DFT results

According to PBEsol+SOC, Mn3Sn (P63/mmc) has a total magnetic moment per atom of 1.25 μB per atom.

At the DFT (PBEsol) level, RuCr3Mo2Mn2 (Pmmm) (remark: doubtful) shows a total magnetic moment per atom of 0.39 μB per atom.

At the OFR2 level, CuNi3Fe2 (P4/mmm) (under biaxial strain of +1.5% in the (110) plane) shows a total magnetic moment per atom of 1.14 μB per atom.

At the optB88-vdW level, CaMn2C2 (Fddd) (spins alternating (010) planes) shows a total magnetic moment per atom of 0.00 μB per atom.

At the HSE06 hybrid DFT level, manganese(III) bromide (MnBr3) (R-3) (collinear AFM, moments changing sign from one (0001) plane to the next) shows a total magnetic moment per atom of 0.00 μB per atom.

At the SOGGA level, NbMoSeTe3 (P3m1) shows a total magnetic moment per atom of 0.04 μB per atom.

At the HISS level, NpB12 (Fm-3m) shows a total magnetic moment per atom of 0.24 μB per atom.

At the DFT (PBEsol) level, Ni2PtCo3 (P2/m) (+2.25% [010] uniaxial strain, lateral dimensions fixed) shows a total magnetic moment per atom of 1.15 μB per atom.

According to r2SCAN meta-GGA, CeYAg4In2 (P4/mmm) (remark: doubtful) has a total magnetic moment per atom of 0.12 μB per atom.

At the PBEsol+SOC level, MnNb3 (P4/nmm) (remark: not the ground state) shows a total magnetic moment per atom of 0.57 μB per atom.

At the Hartree-Fock level, MnCaSb2 (P4/nmm) shows a total magnetic moment per atom of 0.00 μB per atom.

According to DFT (PBEsol), PtFeBaO6 (P-31c) has a total magnetic moment per atom of 0.24 μB per atom.